* In2Ga2Se3Te [Pm]: rVV10 K0 28 GPa